Simulation summary

crystal	case	theory	remark	result
a-SiO2 (4.1 F/nm²)	etch step (*O)2SiF2 + COF2(g) → (*O)SiF3 + *OCOF (COF2 breaking the Si-O back bond), at the Si that starts bonded to F at 1.56, F at 1.58, O at 1.60 and O at 1.61 Å, whose 1.61 Å bond breaks, 1.45 nm² cell	HSE06-D3(BJ)//r2SCAN+rVV10	one edge is a state of the slab's back; one patch of a glass that a learned potential made; one site of one small amorphous model; the surface is metastable, as it has a lower form	theoretical E_g of the thin slab before reaction, surface states included 7.63 eV; slab valence band maximum (VBM) including surface states, relative to vacuum, before reaction -9.82 eV; lowest unoccupied level of the slab relative to the vacuum level before reaction -2.19 eV; theoretical band gap of the thin slab at the transition state, including surface states 7.61 eV; theoretical electronic band gap of the product-adsorbed thin slab, with surface states included 7.45 eV
silicon (100) surface in the 2×1 reconstruction with one fluorine atom at each end of every dimer	etch step (*Si)CF3 + HF(g) → *SiF + CHF3(g) (HF breaking the last C-Si back bond; once the site has reacted with 2 F2; C in place of the reacting Si atom), 1.18 nm² cell	HSE06-D3(BJ)//r2SCAN+rVV10	its k-points omit Γ, so the gap may be too wide; may include the relief of strain in an etched pit	theoretical HOMO–LUMO gap of the thin slab after the step (including surface states, any gaseous product removed) 2.03 eV; highest occupied orbital energy ε_HOMO of the slab relative to E_vac (post-step, any volatile product removed) -7.21 eV; E_LUMO of the reacted slab (E_vac = 0, any gas product removed) -5.18 eV
(0001)-oriented β-Si3N4 covered by NH2 and NH species at respective areal densities of 6.0 and 6.0 per nm²	etch step (*N)SnF3 + HF(g) + H2O(g) → *NH + H2O(g) + SnF4(g) (HF breaking the last Sn-N back bond, with H2O as the proton's relay; once the site has reacted with 2 HF; Sn in place of the reacting Si atom; the site also has a dative bond to *NH; the site also has a dative bond to *NH2), 1.50 nm² cell	HSE06-D3(BJ)//r2SCAN+rVV10	-	theoretical E_g of the thin slab before reaction, surface states included 4.84 eV; slab valence band maximum (VBM) including surface states, relative to vacuum, before reaction -5.92 eV; lowest unoccupied level of the slab relative to the vacuum level before reaction -1.08 eV; theoretical HOMO–LUMO gap of the thin slab after the step (including surface states, any gaseous product removed) 4.35 eV; highest occupied orbital energy ε_HOMO of the slab relative to E_vac (post-step, any volatile product removed) -5.14 eV; E_LUMO of the reacted slab (E_vac = 0, any gas product removed) -0.79 eV
hydrogen-terminated Si(001)-2×1 surface with an in-plane strain of −3.0%	neutral Sn atom on Si's site, 2.22 nm² cell	HSE06-D3(BJ)//r2SCAN+rVV10	its k-points omit Γ, so the gap may be too wide	theoretical gap of the thin slab with its surface states (with Sn in the top atomic layer) 1.55 eV; highest occupied level of the slab (with Sn in the top atomic layer, relative to vacuum) -5.11 eV; lowest unoccupied level of the slab (with Sn in the top atomic layer, relative to vacuum) -3.56 eV; theoretical gap of the thin slab with its surface states (with Sn in the second atomic layer) 1.55 eV; highest occupied level of the slab (with Sn in the second atomic layer, relative to vacuum) -5.10 eV; lowest unoccupied level of the slab (with Sn in the second atomic layer, relative to vacuum) -3.55 eV